DFT results

Task: estimate the r2SCAN+rVV10 result for the reaction MoCl5 → MoCl4* + Cl* on Ru(0001), with a full layer of H in fcc hollows (1.01 nm² cell).
Answer: Mo–Cl separation at the saddle point for the bond that breaks 2.74 Å, lower bound on the imaginary frequency along the reaction coordinate at the transition state 36 cm⁻¹ and ZPE(TS) − ZPE(separated reactants) 0.02 eV

Task: estimate the harmonic transition-state theory on RPBE//rev-vdW-DF2 result for the reaction MoO2(acac)2* + O* → MoO2(acac)* + CH3C(O)2CHC(CH3)O* on Mo(321) (acac: acetylacetonate) (remark: the barrier may be far too high, as the path may not begin at the reactant's lowest pose; only an estimate, as no saddle converged).
Answer: log10 of the forward rate coefficient in s⁻¹ per surface site at 200 °C, for unit coverages of the reactants -10.3, log10 of the forward rate coefficient in s⁻¹ per surface site at 300 °C, for unit coverages of the reactants -6.4, log10 of the forward rate coefficient in s⁻¹ per surface site at 400 °C, for unit coverages of the reactants -3.6 and log10 kb (s⁻¹ per site, unit coverages) at 300 °C -10.4